Simulation summary

DFT-r2SCAN gives rhombohedral Sn₃ZnS₄ (tin zinc sulfide) (R3̄m, No. 166) a formation energy from the elements of -0.4 eV atom⁻¹. DFT (LDA) predicts that triclinic SrSbVO₅ (P1̄, No. 2) (ε_biax = -3% in the (100) plane) has a hole conductivity effective mass (directional harmonic mean) of 1.517 m0. DFT (LDA) gives cubic Sr₄Te₃S (Pm3̄m, No. 221) (under uniaxial strain of -1% in the [001] direction) a cell volume per atom of 33 Å³/atom. OFR2 predicts that tetragonal Ba₂Fe₂OSe₂F₂ (I4/mmm, No. 139) has a DOS within ~0.2 eV of EF of 0.334 states/eV per atom, a spin polarisation near the Fermi level of -62.41 % and a maximum spin magnetic moment on a single atom of 3.470 μB.